Computed values

r2SCAN run on Ru2CoPtAl4 (space group P4/mmm) finished: density of states N(E) averaged over approximately E_F ± 0.2 eV = 0.356 states/eV per atom